First-principles data

crystal  case  theory  remark  NQCC C_Q for ¹⁷O [MHz]  EFG asymmetry parameter η
amorphous In-Ga-Zn oxide (In:Ga:Zn = 1:4:1)  O atom (bonded to 1 In and 2 Ga; 2.59 Å from the defect) at interstitial H (charge -1; as a hydroxyl; nearest metals Ga at 2.2 Å, Ga at 2.7 Å, Ga at 2.7 Å, Ga at 2.8 Å and In at 3.0 Å)  r²SCAN  such values missed their lab check; a learned potential made the glass; metals trap two of the electrons, and in HSE06 such forms are almost never as stable as charge +1; includes a lasting rearrangement of the glass  6.47  0.36